Calculated properties

B2NP (I-42d), (110) in-plane biaxial strain of +1.5%; GLLB-SC (remark: doubtful); CBM effective mass 0.36 m_e